First-principles data

According to r2SCAN+rVV10, the barium calcium antimonide BaCaSb$_4$ (space group Pm) has an electric field gradient (EFG) V$_{zz}$ at barium nuclei of -2.55 ×10²¹ V/m², an electric field gradient asymmetry η at the barium nucleus of 0.71, a magnitude of e²qQ/h at the Ba site of 14.5 MHz, a highest nuclear quadrupole resonance frequency of barium of 7.85 MHz, an electric field gradient (EFG) V$_{zz}$ at calcium nuclei of 0.98 ×10²¹ V/m² and an electric field gradient asymmetry η at the calcium nucleus of 0.57.
According to r2SCAN, LaMg$_2$PtSn intermetallic (space group I4mm) has an electric field gradient (EFG) V$_{zz}$ at lanthanum nuclei of 12.2 ×10²¹ V/m², an electric field gradient asymmetry η at the lanthanum nucleus of 0.00, a magnitude of e²qQ/h at the La site of 60.6 MHz, a highest nuclear quadrupole resonance frequency of lanthanum of 13.0 MHz, an electric field gradient (EFG) V$_{zz}$ at magnesium nuclei of 0.92 ×10²¹ V/m² and an electric field gradient asymmetry η at the magnesium nucleus of 0.61.